GGA-PBEsol run on zinc bismuth oxide (ZnBi2O6) in Pnnm, no. 58 (remark: doubtful: the gap is so narrow that the bands may be inverted) finished: hole conductivity effective mass (directional harmonic mean) = 3.286 mₑ
WC run on Ca2Si3O8 in C2/m, no. 12 finished: hole conductivity effective mass (directional harmonic mean) = 2.333 mₑ
mTASK run on SnWS4 in R3m finished: hole conductivity effective mass (directional harmonic mean) = 0.687 mₑ
GGA-PBEsol run on As3N5 in C2/c, no. 15, under an applied pressure of 10 GPa finished: hole conductivity effective mass (directional harmonic mean) = 0.738 mₑ
TASK run on ZnPb3SeTe3 in P3m1, no. 156 finished: hole conductivity effective mass (directional harmonic mean) = 0.580 mₑ, median photon energy hν for optical transitions = 4.868 eV
r²SCAN run on SnGe2Si3N8 in Pm finished: hole conductivity effective mass (directional harmonic mean) = 1.385 mₑ
WC run on scandium copper silver oxide (Sc2CuAgO4) in C2/m, no. 12, under an applied pressure of 4.5 GPa finished: hole conductivity effective mass (directional harmonic mean) = 1.327 mₑ
vdW-DF2 run on scheelite-type SrMoO4 in I41/a, at 4 GPa finished: hole conductivity effective mass (directional harmonic mean) = 2.577 mₑ
HSE06+D3 run on C6H4F4Cl2N2 in P-1, no. 2 (remark: doubtful) finished: hole conductivity effective mass (directional harmonic mean) = 2.403 mₑ
r²SCAN run on sodium calcium bismuth oxide (NaCa2BiO5) in Immm, no. 71 (remark: doubtful: two programs disagree under PBEsol) finished: hole conductivity effective mass (directional harmonic mean) = 2.062 mₑ
r2SCAN+rVV10 run on C6H3Cl3 in C2/c, at 2 GPa finished: hole conductivity effective mass (directional harmonic mean) = 1.490 mₑ
HLE17 run on ordered Ga0.375Al0.625P0.125As0.875 in Pm, no. 6, uniaxial [001] strain of +1.6% finished: hole conductivity effective mass (directional harmonic mean) = 0.235 mₑ